First-principles data

am-InGaZnO₄, O atom (neighbours Ga at 1.82 Å (which has 4 O), Zn at 1.90 Å (4 O), Zn at 2.05 Å (4 O); 2.6 Å from the defect) at interstitial H (charge -1; as H on metal; nearest metals In at 1.8 Å, In at 1.9 Å, Ga at 3.1 Å, Ga at 3.2 Å and Zn at 3.4 Å) | HSE06 on r2SCAN geometries (remark: such values missed their lab check; a learned potential made the glass; usually not the lowest form at this charge; includes a lasting rearrangement of the glass) | quadrupole coupling C_Q of ¹⁷O -4.12 MHz | field-gradient asymmetry η 0.72
amorphous ternary oxide containing gallium and zinc in a mole ratio of 1 to 1, O atom (bonded to 1 Ga and 3 Zn; 2.56 Å from the defect) at interstitial H (charge -1; as H on metal; nearest metals Zn at 1.7 Å, Zn at 1.9 Å, Zn at 2.3 Å, Zn at 2.8 Å and Zn at 3.0 Å) | DFT-r2SCAN (remark: such values missed their lab check; a learned potential made the glass; usually not the lowest form at this charge; includes a lasting rearrangement of the glass) | quadrupole coupling C_Q of ¹⁷O 2.27 MHz | field-gradient asymmetry η 0.86
a-InGaZnO (In:Ga:Zn = 1:4:1), O atom (bonded to 1 In and 2 Ga; to 1 In and 3 Ga without the defect; 3.74 Å from the defect) at interstitial H (charge -1; as a hydroxyl; nearest metals Ga at 2.4 Å, Ga at 2.4 Å, Ga at 2.4 Å, Ga at 2.5 Å and Ga at 2.8 Å) | LAK on r2SCAN geometries (remark: such values missed their lab check; a learned potential made the glass; it may ionize in a larger cell; metals trap two of the electrons, and in HSE06 such forms are almost never as stable as charge +1) | quadrupole coupling C_Q of ¹⁷O 4.08 MHz
amorphous In2O3, O atom (bonded to 4 In; 3.69 Å from the defect) at interstitial H (charge +1; as a hydroxyl; nearest metals In at 2.6 Å, In at 2.6 Å, In at 2.6 Å, In at 3.1 Å and In at 3.5 Å) | DFT-r2SCAN (remark: such values missed their lab check; a learned potential made the glass) | quadrupole coupling C_Q of ¹⁷O -2.80 MHz | field-gradient asymmetry η 0.33
amorphous ternary oxide containing indium and gallium in a mole ratio of 1 to 2, O atom (bonded to 2 In and 1 Ga; to 2 In and 2 Ga without the defect; 1.49 Å from the defect) at an O vacancy (charge +2; the missing O was bonded to 1 In and 2 Ga; nearest metals In at 1.9 Å, Ga at 2.0 Å, Ga at 2.1 Å, In at 3.3 Å and In at 3.4 Å) | LAK on r2SCAN geometries (remark: such values missed their lab check; a learned potential made the glass; includes a lasting rearrangement of the glass) | quadrupole coupling C_Q of ¹⁷O 7.38 MHz
amorphous In-Ga-Zn oxide (In:Ga:Zn = 2:1:1), O atom (bonded to 3 In and 1 Ga at 1.94 to 2.27 Å), defect-free, quenched sample 6 | HSE06 on r2SCAN geometries (remark: such values missed their lab check; a learned potential made the glass) | quadrupole coupling C_Q of ¹⁷O -2.41 MHz
a-InGaZnO (In:Ga:Zn = 3:1:2), O atom (bonded to 1 In, 1 Ga and 1 Zn; 3.44 Å from the defect) at an O vacancy holding one H (charge -1; as H on metal; the missing O was bonded to 2 In and 2 Zn; nearest metals In at 1.3 Å, In at 1.7 Å, In at 2.8 Å, Zn at 3.8 Å and Ga at 3.8 Å) | DFT-r2SCAN (remark: such values missed their lab check; a learned potential made the glass; metals trap two of the electrons, and in HSE06 such forms are almost never as stable as charge +1) | quadrupole coupling C_Q of ¹⁷O 5.93 MHz | field-gradient asymmetry η 0.77
amorphous ternary oxide containing indium and zinc in a mole ratio of 2 to 1, O atom (bonded to 3 In and 1 Zn; 3.24 Å from the defect) at an O vacancy holding one H (charge +1; as H on metal; the missing O was bonded to 3 In and 1 Zn; nearest metals Zn at 1.8 Å, In at 2.1 Å, In at 2.3 Å, In at 2.6 Å and In at 3.4 Å) | LAK on r2SCAN geometries (remark: such values missed their lab check; a learned potential made the glass) | quadrupole coupling C_Q of ¹⁷O 3.01 MHz
amorphous ternary oxide containing indium and zinc in a mole ratio of 1 to 5, O atom (neighbours Zn at 1.88 Å (which has 4 O), Zn at 1.93 Å (4 O), In at 2.07 Å (5 O); 3.32 Å from the defect) at an O vacancy (charge 0; the missing O was bonded to 3 In; nearest metals In at 1.8 Å, In at 1.9 Å, In at 2.3 Å, Zn at 3.1 Å and Zn at 3.2 Å) | LAK on r2SCAN geometries (remark: such values missed their lab check; a learned potential made the glass) | quadrupole coupling C_Q of ¹⁷O 3.78 MHz | field-gradient asymmetry η 0.62
a-InGaZnO (In:Ga:Zn = 5:1:6), O atom (bonded to 1 Ga and 2 Zn at 1.81 to 1.93 Å), defect-free, quenched sample 1 | HSE06 on r2SCAN geometries (remark: such values missed their lab check; a learned potential made the glass; the sign means little, as η is near 1) | quadrupole coupling C_Q of ¹⁷O -5.03 MHz
amorphous In-Ga-Zn oxide (In:Ga:Zn = 1:2:1), O atom (bonded to 1 In and 2 Ga; 3.81 Å from the defect) at interstitial H (charge +1; as a hydroxyl; nearest metals Zn at 2.5 Å, Zn at 2.5 Å, Zn at 2.5 Å, Ga at 3.2 Å and Ga at 3.2 Å) | HSE06 on r2SCAN geometries (remark: such values missed their lab check; a learned potential made the glass) | quadrupole coupling C_Q of ¹⁷O 5.78 MHz
amorphous Ga2O3, O atom (bonded to 3 Ga at 1.82 to 1.92 Å) (the higher in coupling of 2 such), defect-free, quenched sample 2 | HSE06 on r2SCAN geometries (remark: such values missed their lab check; a learned potential made the glass) | quadrupole coupling C_Q of ¹⁷O 5.40 MHz